Computed values

Calculations on substitutional Sc on the Hf site next to Cu in an interstitial position in baddeleyite-type HfO2 (charge -1, spin 1/2, about C1 symmetry, nucleus: O with 1 Cu at 1.94 Å, 2 Hf at 2.09 to 2.13 Å and 1 Sc at 2.14 Å, 1.94 Å from the atom with the most spin) with PBEsol on HSE06 geometries (remark: this charge is never the stable one) yield an isotropic hyperfine interaction with the oxygen-17 nucleus of -20.5 MHz, an axial component of the ¹⁷O hyperfine tensor, (A∥ − A_iso)/2 of -10.8 MHz, an oxygen-17 quadrupole coupling constant (QCC) of -2.56 MHz and a Voronoi spin population of the atom of 0.068 electrons.

Calculations on Ge on Al's site next to Ge on Al's site in alpha-Al2O3 (space group R-3c) (charge -1, spin 1/2, about C1 symmetry, nucleus: O with 3 Al at 1.85 to 1.98 Å and 1 Ge at 2.14 Å, 2.14 Å from the atom with the most spin) with HSE06 (remark: this charge is never the stable one) yield an isotropic hyperfine interaction with the oxygen-17 nucleus of -41.9 MHz, an axial component of the ¹⁷O hyperfine tensor, (A∥ − A_iso)/2 of -8.20 MHz, an oxygen-17 quadrupole coupling constant (QCC) of 2.32 MHz, an electric field gradient asymmetry parameter of 0.34, a Voronoi spin population of the atom of 0.050 electrons and a l = 0 projected spin population in the atom's PAW sphere of 0.005 electrons.

With r2SCAN on HSE06 geometries, we obtain for Ge on Zr's site next to a vacancy of O in monoclinic ZrO2 (space group P21/c) (charge -1, spin 1/2, on the O site with 3 Zr at a mean 2.09 Å, about C1 symmetry, nucleus: O with 3 Zr at 2.08 to 2.16 Å, 2.97 Å from the atom with the most spin) (remark: in a test radical the isotropic part was over 25% off the all-electron value) an isotropic hyperfine interaction with the oxygen-17 nucleus of -9.51 MHz and an axial component of the ¹⁷O hyperfine tensor, (A∥ − A_iso)/2 of -1.40 MHz.

With DD-PBE0 on HSE06 geometries, we obtain for substitutional Al on the Zr site next to substitutional W on the Hf site in ordered Hf0.5Zr0.5O2 (space group Pc, #7) (polar orthorhombic phase, Hf and Zr in alternate (001) planes, charge +2, spin 1/2, about C1 symmetry, nucleus: O with 1 W at 1.97 Å and 2 Zr at 2.09 to 2.39 Å, 2.7 Å from the atom with the most spin) an isotropic hyperfine interaction with the oxygen-17 nucleus of -7.31 MHz, an axial component of the ¹⁷O hyperfine tensor, (A∥ − A_iso)/2 of -7.30 MHz, an oxygen-17 quadrupole coupling constant (QCC) of -3.50 MHz and a Voronoi spin population of the atom of 0.041 electrons.

With PBEsol on HSE06 geometries, we obtain for substitutional C on the O site next to substitutional Si on the Ga site in β-Ga2O3 (space group C2/m, #12) (charge 0, spin 1/2, on the Ga site with 4 O at a mean 1.84 Å and the O site with 3 Ga at a mean 1.87 Å, about C1 symmetry, nucleus: O with 1 Si at 1.67 Å and 2 Ga at 2.01 to 2.06 Å, 2.8 Å from the atom with the most spin) an isotropic hyperfine interaction with the oxygen-17 nucleus of -7.93 MHz, an axial component of the ¹⁷O hyperfine tensor, (A∥ − A_iso)/2 of -4.23 MHz, an oxygen-17 quadrupole coupling constant (QCC) of 4.49 MHz and a Voronoi spin population of the atom of 0.026 electrons.